DFT results

[DFT-r2SCAN] orthorhombic GaZn5Sc2 [Cmcm]: Sc 3d orbital occupancy per atom = 2.1, Sc 3d-band center vs. E_F (occupied states) = -1.55 eV, Zn 3d orbital occupancy per atom = 10, Zn 3d-band center vs. E_F (occupied states) = -7.49 eV, Ga 4s orbital occupancy per atom = 1.4, Ga 4s-band center vs. E_F (occupied states) = -6.59 eV
[DFT-r2SCAN] orthorhombic Cu2O3 [Cmmm]: Cu 3d orbital occupancy per atom = 9.0, Cu 3d-band center vs. E_F (occupied states) = -3.52 eV, O 2p orbital occupancy per atom = 4.9, O 2p-band center vs. E_F (occupied states) = -3.76 eV